{"compound": "VNi2Rh", "space_group": "Pmmn", "method": "r²SCAN", "vanadium 3d density of states at the Fermi energy per eV per vanadium atom": 0.87, "nickel 3d density of states at the Fermi energy per eV per nickel atom": 0.37, "rhodium 4d density of states at the Fermi energy per eV per rhodium atom": 0.39}